{"formula": "GaAsS3Se", "sg": "P1, #1", "case": "neutral antisite selenium on the sulfur sublattice (Se_S) (site 2 of 3), 36-site supercell", "xc": "HSE06 hybrid DFT", "calculated widest gap in the density of states around E_F [eV]": 2.409, "calculated energy of the lowest unoccupied state relative to the highest occupied state [eV]": 2.409}
{"formula": "Mg2Ta2Ir3", "sg": "R-3m", "case": "Pt substituting for Ir (11-fold site), 1 in 12", "xc": "r2SCAN meta-GGA", "N(E) within ~0.4 eV of E_F [states/eV per atom]": 0.336}
{"formula": "MgIrGe", "sg": "P4/nmm", "case": "(100) surface, 8.2 Å film", "xc": "DFT (PBEsol)", "surface formation energy [J/m²]": 1.4}
{"formula": "Ni2CuAl5", "sg": "R3m, #160", "xc": "DFT (PBEsol)", "remark": "without LO-TO splitting", "highest optical phonon frequency at Γ [1/cm]": 366}
{"formula": "Nb2Co2GaSb(110) surface", "sg": "I-42d, #122", "case": "6.1 Å thick film", "xc": "r2SCAN+rVV10", "surface formation energy [J/m²]": 2.6}
{"formula": "Hf2ZrIn4", "sg": "P4/mbm, #127", "xc": "r2SCAN meta-GGA", "N(E) within ~0.4 eV of E_F [states/eV per atom]": 0.627, "mixing enthalpy with respect to P4/mbm Hf3In4 and P4/mbm Zr3In4 [meV/atom]": 14.27}
{"formula": "CrPO5", "sg": "P4/n", "xc": "r2SCAN+rVV10", "cell volume per atom [Å³/atom]": 11}
{"formula": "ZrPdZn11", "sg": "P-1, #2", "case": "neutral zinc vacancy (V_Zn) (next to 2 Pd and 8 Zn), 26-site supercell", "xc": "r2SCAN+D3(BJ)-ATM", "N(E) within ~0.4 eV of E_F [states/eV per atom]": 0.329}